r2SCAN gives the (101) surface plane of ThSiSe (I4/mmm) (terminated by a half layer of Si over Se) an outward shift δz of outer Si atoms with respect to mid-slab of -0.32 angstrom.
r2SCAN+U predicts that perovskite MnVO3 has a ΔHf of -2.29 eV atom⁻¹.
DD-RSH-CAM gives an O vacancy defect in BaMoO3(SeO3) (P21/c) (4e Wyckoff site, (x, y, z) = (0.11, 0.61, 0.0)) (remark: further charges may be stable; From another starting structure this defect rearranged the whole cell, so a lower form exists, its energies are upper limits, and its levels may be wrong) a (2+/+) thermodynamic transition level above the valence band edge of 2.94 eV, a (2+/+) thermodynamic transition level below the conduction band edge of 2.87 eV, a (+/0) thermodynamic transition level above the valence band edge of 3.40 eV and a (+/0) thermodynamic transition level below the conduction band edge of 2.41 eV.
r2SCAN+rVV10 predicts that the (100) surface plane of MgZnSe2 (P-4m2) (terminated by ZnSe over MgSe, from the bulk band edges) has an ionization energy of 6.48 eV.
r2SCAN+rVV10 predicts that a hole trapped by its own lattice distortion in Ag2CdGeTeSe3 (Cm) (remark: no self-trapped carrier was found) has an E_trap of 0.00 eV.
r2SCAN predicts that a self-trapped hole in Cu2HgSiSe4 (Pmn21) (remark: no self-trapped carrier was found) has an E_trap of 0.00 eV.
r2SCAN with HSE06 band edges gives a Sb substitutional on Ge in half-Heusler TiPtGe (F-43m) (at the allowed chemical potentials that minimize its formation energy) (remark: further charges may be stable) a formation energy at the VBM for charge state +1 of -0.72 eV and a formation energy at the VBM for charge state 0 of 0.89 eV.
r2SCAN predicts that a random alloy of Sc0.25Y0.75VO4 (I41/amd) has an energy of mixing of 6.2 meV atom⁻¹, an interaction parameter of mixing Ω_mix of 0.200 eV per shared site, a theoretical density of 4.14 g/cm^3 and a V/V_Vegard − 1 of 0.1 %.
HSE06 gives the (010) surface of Y2Se3 (Fddd) (ending in Y2Se3 over Y2Se3, from the bulk band edges) a CBM depth below vacuum of 3.74 eV.
r2SCAN+rVV10 with HSE06 band edges predicts that an O substitutional on Sb in cubic CsK2Sb (at the allowed chemical potentials that minimize its formation energy) has a defect formation energy with EF halfway between the VBM and CBM of 1.72 eV.
r2SCAN+U predicts that the (10-10) surface plane of SrCaVF6 (P-31c) (terminated by Ca (out of CaVF2) over 2 F, VF2 (out of CaVF2) and 2 F) has an E − E_VBM of occupied surface states of 0.44 eV and a mean in-plane tensile surface stress of 0.1 N/m.
HSE06 gives the Mg-H pair (Mg_Zn–H_i) in wurtzite ZnO (P63mc) an E_bind (p-type limit, EF = Ev, positive = bound) of 0.00 eV, an E_bind (EF = Ev + Eg/2, positive = bound) of 0.00 eV, an E_bind (n-type limit, EF = Ec, positive = bound) of 0.00 eV and an E_bind (neutral pair from neutral constituents, positive = bound) of 0.00 eV.